Compound, Symmetry, System, Functional, Remark, Electron affinity [eV]
rubidium pentasulfide, P212121, "(001)-oriented surface, top layer Rb, then S, from the bulk band edges", HSE06, -, 1.4
AgMg2GaTe4, I-42m, "(001)-oriented surface, top layer half a plane of Mg, then 2 Te, from the bulk band edges", r2SCAN+rVV10, -, 4.6
Mg2ZnTe3, Cc, "(010)-oriented surface, top layer MgZnTe2, then MgTe, from the bulk band edges", HSE06, -, 3.2
Sr3Al2P4, C2/c, "(110)-oriented surface, top layer AlP, then Sr, from the bulk band edges", r²SCAN, -, 2.2
stannite copper cadmium germanium selenide, -, "(110)-oriented surface, top layer CdGeSe2, then Se, from the bulk band edges", HSE06, -, 4.8
Sr3Cr2MoO9, P-3m1, "(10-11) surface, ending in CrO2 over SrO and MoO2, from the bulk band edges", r2SCAN+U, -, 3.5
orthorhombic tin(II) fluoride, -, "(101)-oriented surface, top layer Sn, then F, from the bulk band edges", HSE06, -, 2.0
SbAs3Te6, P21/m, "(10-3)-oriented surface, top layer Te, then AsTe, Sb, half a plane of Te and 2 Te, from the bulk band edges", r2SCAN+rVV10, -, 4.3
SrCa3IrO6, C2, "(010)-oriented surface, top layer Ca2O2, then Ca, from the bulk band edges", HSE06, -, 2.8
ordered CdTe0.2S0.8, R3m, "(01-120)-oriented surface, top layer Cd5TeS4, then Cd5TeS4, from the bulk band edges", r2SCAN+rVV10, -, 4.8
ScCrN2, R-3m, "(10-11)-oriented surface, top layer half a plane of N, then half a plane of Cr, half a plane of N and Sc, from the bulk band edges", r²SCAN, -, 3.3
angelellite (Fe4O3(AsO4)2), P-1, "(1-11)-oriented surface, top layer O, then FeO, from the bulk band edges", r2SCAN+U, -, 5.5
ordered AgIn0.5Al0.5Te2, I-4, "(110)-oriented surface, top layer Te, then AgIn, from the bulk band edges", HSE06, -, 4.0
vacancy-ordered double perovskite rubidium hexabromotitanate(IV), -, "(111)-oriented surface, top layer RbBr3, then Ti, from the bulk band edges", r2SCAN+rVV10, -, 4.6
CdGeAsP, I212121, "(001)-oriented surface, top layer half a plane of As, then CdGe, from the bulk band edges", r²SCAN, -, 4.5
PbZrO3, Pbam, "(001) surface, ending in Pb2O2 over O, from the bulk band edges", r²SCAN, -, 1.9
Cs2In2(Te4O10)(TeO3)2, P-1, "(012)-oriented surface, top layer O, then half a plane of Te, O, O and O, from the bulk band edges", r²SCAN, -, 2.7
elpasolite cesium silver antimony chloride, -, "(100)-oriented surface, top layer half a plane of Cs2Cl2, then AgSbCl4, from the bulk band edges", HSE06, -, 2.3
ZrF4, P21/c, "(110) surface, ending in half a plane of F over F, half a plane of F and F, from the bulk band edges", HSE06, -, 4.6
Ag2BeSiS4, I-4, "(001)-oriented surface, top layer half a plane of AgBe, then 2 S, from the bulk band edges", HSE06, -, 3.5
Ba3TiO5, I4/mcm, "(100) surface, ending in Ba over 2 O, from the bulk band edges", r²SCAN, -, -1.1
LiAlSi, F-43m, "(311)-oriented surface, top layer half a plane of Si, then Al, from the bulk band edges", r²SCAN, -, 3.8
MnF5, P21, "(001)-oriented surface, top layer half a plane of F, then F, Mn, half a plane of F and F, from the bulk band edges", HSE06, "The electron affinity lies outside the usual range, so it may be wrong", 9.3
AgPdRhO4, Imma, "(110)-oriented surface, top layer 2 O, then PdRh, from the bulk band edges", r²SCAN, -, 5.3